First-principles data

gaseous IrCp(vtms)(CO) (name: carbonyl(cyclopentadienyl)(vinyltrimethylsilane)iridium) was studied in B2GP-PLYP-D3(BJ)//ωB97X-D3(BJ) (remark: not checked against measurements; the ion is at best metastable), where its E(neutral) − E(anion) at the anion's equilibrium geometry equals 1.48 eV.